Computed values

When an amorphous HfO2 film with Ti3AlC(001) top and bottom electrodes (at interface 2) is calculated with PBEsol (remark: one small model of the interface; the same calculation in HSE06 failed its lab check), the electron injection barrier from the gate Fermi level into the oxide conduction band is 0.49 eV.
When gaseous BMe(OEt)⁺ (singlet, cation of: ethoxo(methyl)boron) is calculated with ωB97X-D3(BJ), the B Hirshfeld charge is 0.51 e, the Hirshfeld charge on the CH₃ ligand is 0.20 e and the Hirshfeld charge of the OEt ligand is 0.29 e.